{"compound": "MgHgZn₂S₄", "space_group": "#121", "method": "r2SCAN+rVV10", "calculated width of the largest electronic gap close to E_F [eV]": 2.060, "calculated electronic gap between occupied and empty levels [eV]": 2.060}
{"compound": "Cs₂SCl₄Br₂", "space_group": "#139", "system": "iodine at the bromine position, 1 of 8 replaced", "method": "DFT (LDA)", "calculated width of the largest electronic gap close to E_F [eV]": 1.623, "calculated electronic gap between occupied and empty levels [eV]": 1.623}
{"compound": "Mg2Zn4Se3Te3", "space_group": "Cm", "system": "I substituting for Te (next to 4 Zn), 1 in 9", "method": "DFT-PBEsol", "calculated width of the largest electronic gap close to E_F [eV]": 1.216, "calculated electronic gap between occupied and empty levels [eV]": 0.000}
{"compound": "MgCd₄ZnS₆", "space_group": "#6", "system": "neutral fluorine interstitial, 24-atom supercell", "method": "DFT-HSE06", "calculated width of the largest electronic gap close to E_F [eV]": 2.537, "calculated electronic gap between occupied and empty levels [eV]": 0.000}
{"compound": "galena (lead monosulfide)", "system": "ruthenium at the lead position, 1 of 16 replaced", "method": "sX-LDA", "remark": "doubtful", "calculated width of the largest electronic gap close to E_F [eV]": 0.275, "experiment": "undoped PbS (Fm-3m): band gap = 0.4 eV (298 K)"}
{"compound": "Na₂AcSbTe₄", "space_group": "#10", "method": "DFT-HSE06", "calculated width of the largest electronic gap close to E_F [eV]": 1.255, "calculated electronic gap between occupied and empty levels [eV]": 1.255}
{"compound": "AgCuAl₂S₄", "space_group": "#121", "system": "lead at the aluminum position, 1 of 8 replaced", "method": "DFT-HSE06", "calculated width of the largest electronic gap close to E_F [eV]": 1.259, "calculated electronic gap between occupied and empty levels [eV]": 0.000}
{"compound": "In₂Al₃P₅", "space_group": "#119", "method": "DFT-HSE06", "calculated width of the largest electronic gap close to E_F [eV]": 2.062, "calculated electronic gap between occupied and empty levels [eV]": 2.062}